We ran GFN1-xTB (tight binding) on zirconium triselenide (P21/m, monoclinic) (+2% isotropic strain within the (001) plane) and found that its strain-induced change in total energy is 6.219 meV/atom and its avg. in-plane stress (+ = tension) is 2.197 GPa.
We ran PET-OMat-S (machine-learned potential) on InGa6As6Sb (R3m, rhombohedral) (under an applied pressure of 2 GPa) and found that its volume per atom is 25 A^3/atom.